cubic Sr2ZrPbO6 (No. 225)
functional: DFT (PBEsol)
volume per atom: 14.5 Å^3/atom

monoclinic SbNb2VO10 (No. 6)
functional: PET-OMAD-S (machine-learned potential)
volume per atom: 13.1 Å^3/atom

Ti3VSi4 (Pmmm), +3% biaxial strain in the (010) plane
functional: MACE-MPA-0 (machine-learned potential)
volume per atom: 13.9 Å^3/atom

monoclinic Pb2SnSeTe2 (No. 8), biaxially strained by -2.25% in the (100) plane, cell otherwise fixed
functional: MACE-MPA-0 (machine-learned potential)
strain energy: 8.765 meV per atom
average of the two in-plane principal stresses (tension taken as positive): -1.991 GPa